Computed values

compound & space group & system & theory & remark & E_b(solute–vacancy), with E_b > 0 for attraction [eV] \\
\hline
cubic AlMo3 & #223 & vacancy-mediated zinc diffusion, on the Mo sublattice, in a pair with one Mo vacancy & optB86b-vdW on r2SCAN geometries & not checked against measurements & 0.88 \\
HfB2 & P6/mmm & Ni migration by the vacancy mechanism, on Hf's site, paired with a vacancy of Hf & RPBE on r2SCAN geometries & not checked against measurements; may not be converged with the cell's size & -0.27 \\
tetragonal Al3Ru2 & #139 & vacancy-mediated hafnium diffusion, initial configuration Hf on Ru site plus V(Ru), ground-state pair has Hf shifted to the Al site & PBEsol on r2SCAN geometries & not checked against measurements; the host rearranges differently round the pair and the lone vacancy & 0.27 \\
cubic hafnium carbide (HfC) & #225 & vacancy-mediated cadmium diffusion, on the Hf sublattice, in a pair with one Hf vacancy & DFT-r2SCAN & not checked against measurements; a lower resting form isn't counted & 2.40 \\
hexagonal rhenium (Re) & #194 & vacancy-mediated potassium diffusion, on the Re sublattice, in a pair with one Re vacancy & optB86b-vdW on r2SCAN geometries & not checked against measurements; may not be converged with the cell's size & 1.78 \\
cubic RuTi & #221 & vacancy-mediated cadmium diffusion, on the Ti sublattice, in a pair with one Ti vacancy & RPBE on r2SCAN geometries & not checked against measurements; may not be converged with the cell's size & -0.26 \\
ZrC & Fm-3m & Os migration by the vacancy mechanism, on Zr's site, paired with a vacancy of Zr & optB86b-vdW on r2SCAN geometries & not checked against measurements & 2.00 \\
orthorhombic titanium disilicide (TiSi2) & #63 & vacancy-mediated platinum diffusion, replacing silicon, paired with a silicon vacancy, with a < c < b & RPBE on r2SCAN geometries & not checked against measurements & -0.18 \\
RuSi & Pm-3m & V migration by the vacancy mechanism, on Si's site, paired with a vacancy of Si & RPBE on r2SCAN geometries & not checked against measurements; the lone guest isn't fully relaxed; a moment differs between the k-meshes & 0.14 \\
hexagonal pentatitanium trisilicide (Ti5Si3) & #193 & vacancy-mediated rhodium diffusion, on the Ti sublattice, in a pair with one Ti vacancy & optB86b-vdW on r2SCAN geometries & not checked against measurements & 0.31 \\
TaB2 & P6/mmm & La migration by the vacancy mechanism, on Ta's site, paired with a vacancy of Ta & DFT-r2SCAN & not checked against measurements; the ideal crystal is unstable in this method & 0.00 \\
tetragonal AlN2Ti & #141 & vacancy-mediated rhodium diffusion, ordered compound, not a random alloy, X_N–V_N pair (X = migrating atom) & optB86b-vdW on r2SCAN geometries & not checked against measurements & 0.97 \\